Ni at the coincidence interface of Cu(111) with Al-terminated α-Al2O3(0001), most stable site, one solute atom per 0.72 nm², matched at 13:4 surface cells, rotated by 13.9°, Al2O3 strained by -4.2% and -4.2% by r2SCAN meta-GGA (remark: an idealized interface, with no sites tried inside the Al2O3) → nearest O neighbour distance from the Ni solute 1.97 Å, nearest Cu neighbour distance from the Ni solute 2.29 Å, nearest Al neighbour distance from the Ni solute 2.62 Å, net atomic charge of the Ni solute (Bader) 0.56 e, on-site moment of the Ni solute by Hirshfeld population analysis 1.23 Bohr magnetons, site volume of the Ni solute from Voronoi tessellation 11.4 Å3